DFT results

CaLa₂Zn₆ (P6/mmm, no. 191)
functional: DFT-r2SCAN
V/N: 22 Å^3/atom

Sb₂S₂Se (Immm, no. 71)
functional: DFT-PBEsol
V/N: 26 Å^3/atom

Ga₄TaNb₃O₁₆ (C2, no. 5), -2.4% uniaxial strain parallel to [001]
functional: DFT-HSE06
unit-cell edge length a: 9.133 Å
unit-cell parameter b: 11.21 Å
lattice constant c: 6.565 Å
density: 6.586 g/cm^3
average nearest-neighbor distance ⟨d_NN⟩: 1.907 Å
shortest center-to-vertex distance in the Nb coordination polyhedron: 1.879 Å

CrNi₄ (I4/m, no. 87)
functional: DFT-r2SCAN
remark: doubtful: it includes the strain energy of another functional's geometry
formation energy from the elements: 0.1 eV per atom

CoCuSn (I4mm, no. 107), at 8 GPa
functional: DFT-r2SCAN
net spin moment: 0.3 Bohr magnetons per atom

Au6In5Bi (R32), +4.5% uniaxial strain along [1-100]
functional: DFT-r2SCAN
N(E) within ~0.4 eV of E_F: 0.357 states/eV per atom
applied uniaxial stress (σ > 0 for tension): 2.122 GPa

TaWV2Se8 (Imm2), spins ferromagnetic
functional: DFT-r2SCAN
calculated bandgap energy: 0.0 eV

LaGdNi₄Ga₂ (P6̄m2, no. 187)
functional: LDA+U+SOC
N(E) within ~0.2 eV of E_F: 0.634 states/eV per atom
largest on-site spin moment: 6.881 μ_B
magnitude of the largest atomic orbital magnetic moment: 0.006 μ_B

Ti₂Ir₂Zn (P4/mbm, no. 127)
functional: AM05
N(E) within ~0.2 eV of E_F: 0.759 states/eV per atom

Ti₂RuNiBi₂ (I4̄2d, no. 122), keeping the Zr₂RuNiBi₂ lattice
functional: DFT-HSE06
calculated bandgap energy: 0.6 eV

Mn4CoIr7Al4 (P-43m)
functional: TM
net spin moment: 1.0 Bohr magnetons per atom

BaBPO₅ (P3₂21, no. 154)
functional: HSE06+BSE
R at 589 nm: 7.221 %
index of refraction at 589 nm: 1.735